Simulation summary

With RPBE//rev-vdW-DF2, we obtain for adsorbed NiCl<sub>2</sub> on NiAl(110) (mixed Al/Ni termination, Cl precoverage 7.5 nm⁻²) (periodic surface cell of 0.94 square nanometres) (remark: the same calculation in rev-vdW-DF2 missed its lab check on clean surfaces; an adsorbed state may be short-lived) an adsorption energy ΔE<sub>ads</sub> (exothermic negative) of -0.49 eV and a ΔE<sub>ads</sub> relative to the clean surface (positive = weaker adsorption) of 1.51 eV. Calculations on CH<sub>3</sub>CH<sub>2</sub>CH<sub>2</sub>* dissociation to CH<sub>3</sub>CH<sub>2</sub>CH* + H* on the (110) face of Al-terminated D0₂₃ (ZrAl3-type) ZrAl<sub>3</sub> with rev-vdW-DF2 (remark: this method missed its lab check) yield an activation energy from the adsorbed reactant of 1.27 eV. With r²SCAN ΔSCF, we obtain for a Zn atom (with a share of the trapped electrons; neighbours O at 1.94, 2.04 and 2.08 Å; nearest metal Zn at 2.40 Å; 4.01 Å from the defect) at interstitial H (charge -1; as a hydroxyl; nearest metals Zn at 2.3 Å, Zn at 2.3 Å, Ga at 2.4 Å, Zn at 2.4 Å and Zn at 2.6 Å) in amorphous Ga-Zn-O with Ga:Zn = 1:5 (remark: not checked against measurements; a learned potential made the glass; it may ionize in a larger cell; metals trap two of the electrons, and in HSE06 such forms are almost never as stable as charge +1; without the cell's charged background, about 0.2 eV higher per unit of positive charge) a Zn 2p core-level binding energy shift relative to the Zn average in the defect-free film of -0.61 eV. Calculations on the P vacancy at the P core of the perfect 60° dislocation in cubic indium(III) phosphide (InP) (F-43m) (Burgers vector 1/2⟨110⟩, line along ⟨110⟩, glide plane (111), core structure: glide set, with a 5/7 ring and a single period, one defect per 16.7 Å of line) with HSE06 on r²SCAN geometries (remark: the same calculation in r2SCAN missed its lab check in Si; includes the potential of a charged line, which depends on the cell) yield an E<sub>b</sub> to the dislocation (E<sub>b</sub> > 0 attractive), E<sub>F</sub> − E<sub>VBM</sub> = 0.81 eV of 2.18 eV and an E<sub>b</sub> to the dislocation (E<sub>b</sub> > 0 attractive), E<sub>F</sub> − E<sub>VBM</sub> = 1.2 eV of 2.14 eV. Calculations on an O atom (bonded to 3 Ga; 3.27 Å from the defect) at interstitial H (charge +1; as a hydroxyl; nearest metals Ga at 2.5 Å, Ga at 2.5 Å, Ga at 2.8 Å, Ga at 2.9 Å and Ga at 3.2 Å) in amorphous Ga2O3 with LAK on r²SCAN geometries (remark: such values missed their lab check; a learned potential made the glass; includes a lasting rearrangement of the glass) yield a ¹⁷O quadrupolar coupling constant C_Q of -4.72 MHz. With PBEsol ΔSCF on HSE06 geometries, we obtain for a C atom (bonded to 1 C at 1.56 Å and 3 Si at 1.91 to 1.94 Å; 1.7 Å from the defect's centre; 6.3 Å into the 4H-SiC from the interface at the Si face (0001) of 4H-SiC) at a Si vacancy (charge +1; spin moment 1 μB; 5.8 Å into the 4H-SiC from the interface at the Si face (0001) of 4H-SiC) in a stack of SiO2 on the polar faces of 4H-SiC (remark: atoms' shifts narrowly missed their lab check; one small model of the interface; the mean of any spin-split line; atoms move off their sites) a ΔBE (C 1s, same atom, with defect minus without) of 1.02 eV. Calculations on Mg on Zr's site next to Nb on Zr's site in monoclinic ZrO2 (P21/c) (charge -2, spin 1/2, about C1 symmetry, nucleus: Nb with 7 O at 1.99 to 2.28 Å, part of the defect and with the most spin) with r²SCAN on HSE06 geometries (remark: not checked against measurements) yield a nuclear quadrupole coupling constant for niobium-93 of 116 MHz. Calculations on the reactant complex of the gas-phase abstraction Ru(cod)(CO)3 + NH2 → Ru(cyclo[CH2CH2CHCHCH2CHCHCH])(CO)3 + NH3 (doublet; cod: 1,5-cyclooctadiene) with r²SCAN-D4//ωB97X-D3(BJ) (remark: not checked against measurements) yield an enthalpy at 298 K with respect to the infinitely separated reactants of -11.3 kJ/mol. With rev-vdW-DF2, we obtain for the reaction Ti(N(CH3)2)2Cl2* + H* → Ti(N(CH3)2)2Cl* + HCl* on Si/Ti-terminated Ti5Si3(0001) (remark: this method missed its lab check; the program warned about an electronic state; the path's real top is probably higher; probably too high; only an estimate, as no saddle converged) a ΔE‡ from the separately adsorbed reactants of 2.85 eV. With RPBE-D3//r²SCAN+rVV10, we obtain for SiH2I2 adsorbed on hydroxylated bixbyite In2O3(111), with 3.4 bridging OH per nm² (coverage 0.56 per nm², intact) (remark: not checked against measurements; at best metastable, as a reacted form is lower in r2SCAN+rVV10) an adsorbate binding energy E<sub>b</sub> (more negative = stronger binding) of -0.98 eV. Calculations on the reaction Rh(Cp)* → Rh(cyclo[CCHCHCHCH])* + H* on Si-terminated MnP-type RhSi(011) (axes b < a < c) precovered with 15.2 Si per nm² (periodic surface cell of 1.58 square nanometres) with harmonic transition-state theory on rev-vdW-DF2 (remark: this method missed its lab check on clean surfaces' barriers; the surface itself rearranges; an adsorbed state may be short-lived) yield a log10 k<sub>b</sub> (s⁻¹ per site, unit coverages) at 300 °C of -3.7. Calculations on the gas-phase dissociative ionization e⁻ + PCl2(hmds) → PCl(hmds)⁺ + Cl + 2 e⁻ (hmds: bis(trimethylsilyl)amido) with r²SCAN-D4//ωB97X-D3(BJ) (remark: not checked against measurements) yield a thermochemical onset at 0 K of 9.78 eV. Calculations on the band of the Si-O stretch of O bonded to Hf and Si (mixed with the Hf-O stretch of O bonded to Hf and Si; one mode per cell) at the reacting site after the step O-H* + HfCl4 → O-HfCl3* + HCl on α-cristobalite SiO<sub>2</sub>(101) with OSi(CH3)3 and OH surface densities of 2.4 and 2.4 nm⁻², respectively (slab model with a cell area of 1.6 nm²) with r²SCAN+rVV10 (remark: not checked against measurements; one of several forms of this termination; the product may have lower forms) yield an absolute IR intensity A per cell (E-field perpendicular to the surface) of 250 km/mol. With harmonic transition-state theory on rev-vdW-DF2, we obtain for the splitting of H<sub>2</sub>* into 2 H* on Si-terminated tetragonal WSi<sub>2</sub>(112) with Cl precoverage of 8.0 per nm² (periodic surface cell of 1.24 square nanometres) (remark: this method missed its lab check on clean surfaces' barriers; the surface itself rearranges; the layer has a lower arrangement that the search missed; may include a further rebuilding of the surface; the saddle is mainly another motion than the bond's breaking) a log10(k<sub>f</sub>/s⁻¹) at 200 °C of 3.0, a log10(k<sub>f</sub>/s⁻¹) at 300 °C of 4.3 and a log10(k<sub>f</sub>/s⁻¹) at 400 °C of 5.1. Calculations on the reaction H2O(g) + CH3* → OH* + CH4(g) (exchange with a surface group; the molecule's H atom bonds to the surface group's C atom, and the rest of the molecule stays on the surface) at a surface Ga atom on GaN(0001) with H background coverage around the reaction site (θ_H = 0.75 ML, neighbouring Ga site occupied by H, cell area 1.05 nm²) with rev-vdW-DF2//r²SCAN+rVV10 (remark: not checked against measurements) yield a ΔE‡ (from the adsorbed state) of 0.81 eV, a relative energy of the transition state (zero = separated reactants) of -0.37 eV and a reverse reaction barrier relative to the adsorbed product state of 0.46 eV. With r²SCAN, we obtain for B<sub>Be</sub>-F<sub>O</sub> in wurtzite beryllia (charge state -2) (remark: such values missed their lab check) an initial-state O 1s core-level binding energy shift relative to the pristine crystal for an atom 2.5 Å from the defect center of -0.42 eV, an initial-state O 1s core-level binding energy shift relative to the pristine crystal for an atom 2.7 Å from the defect center of -2.19 eV, an initial-state O 1s core-level binding energy shift relative to the pristine crystal for an atom 2.8 Å from the defect center of -2.69 eV, an initial-state O 1s core-level binding energy shift relative to the pristine crystal for an atom 2.9 Å from the defect center of -1.59 eV, an initial-state O 1s core-level binding energy shift relative to the pristine crystal for an atom 3.0 Å from the defect center of -2.19 eV and an initial-state chemical shift of the O 1s binding energy with respect to the defect-free host, averaged over 2 atoms located 3.1 Å from the center of the defect of -1.10 eV.